[HSE06 on r²SCAN geometries] amorphous In-Ga oxide (In:Ga = 1:2), O atom (bonded to 2 In and 1 Ga; 2.82 Å from the defect) at an O vacancy holding one H (charge +1; as H on metal; the missing O was bonded to 1 In and 2 Ga; nearest metals Ga at 1.7 Å, In at 2.0 Å, Ga at 2.6 Å, Ga at 3.3 Å and In at 3.4 Å) (remark: such values missed their lab check; a learned potential made the glass): ¹⁷O quadrupolar coupling constant C_Q = 5.71 MHz
[HISS + one-dimensional multiphonon theory with HSE06 coupling] indium gallium zinc oxide InGaZnO4 in #10, complex of a vacancy on the gallium sublattice and substitutional aluminum on the zinc site, with its cations ordered, net spin 1 μB at charge -1 and 0 μB at charge -2 (remark: one charge is never the lowest (negative U); the same atoms are lower as another defect; such values missed their lab check badly, and real capture can be far faster): electron capture cross section by direct multiphonon emission at room temperature for the defect in charge state -1 = 6.5e-18 cm²